At the r2SCAN+rVV10 level, amorphous 37.9Ga₂O₃–23.4In₂O₃–38.7SnO₂ (mol%) (remark: a learned potential made the glass) shows a density ρ of 6.18 g/cm^3.